Calculated properties

Task: estimate the optB88-vdW//rev-vdW-DF2 result for the reaction RuCp2* → Ru(cyclo[CCHCHCHCH])(Cp)* + H* on Ru(10-15) precovered with 8.9 O per nm² (slab cell with a surface area of 1.69 nm²) (remark: the same calculation in rev-vdW-DF2 missed its lab check on clean surfaces' barriers; the layer has a lower arrangement that the search missed; the layer rearranges into a higher form than its reference, and a lower one may exist; the search may have missed a lower arrangement of the layer; it binds differently on the clean surface).
Answer: ΔΔE_TS (covered − clean, each vs. gas phase) 1.84 eV

Q: What does RPBE//rev-vdW-DF2 give for the reaction Rh(EtCp)(chd)* → Rh(cyclo[CH2CHCHCHCHCH])(EtCp)* + H* on Rh(211) precovered with 7.3 CO per nm² (1.78 nm² cell, chd: 1,3-cyclohexadiene) (remark: the barrier may be far too high, as the path may not begin at the reactant's lowest pose; the barrier may be too low, as DFT didn't follow the whole path; it binds differently on the clean surface)?
A: The ΔΔE_TS (covered − clean, each vs. gas phase) is 2.97 eV.

Task: estimate the RPBE//rev-vdW-DF2 result for the reaction Ir(cod)(Cp)* → Ir(cyclo[CCH2CH2CHCHCH2CH2CH])(Cp)* + H* on Ir(111) precovered with 7.4 O per nm² (1.61 nm² cell, cod: 1,5-cyclooctadiene) (remark: the barrier may be too high, as the path starts above the reactants' lowest state).
Answer: ΔΔE_TS (covered − clean, each vs. gas phase) 0.08 eV

Task: estimate the rev-vdW-DF2 result for the surface reaction HCOOH(ads) + I(ads) → HCOO(ads) + HI(ads) on Mo(321) bearing 5.4 preadsorbed I per nm² (slab cell with a surface area of 1.11 nm²) (remark: this method missed its lab check on clean surfaces' barriers; the layer rearranges into a higher form than its reference, and a lower one may exist; the path's real top is probably higher; only an estimate, as no saddle converged; it binds differently on the clean surface).
Answer: ΔΔE_TS (covered − clean, each vs. gas phase) 2.01 eV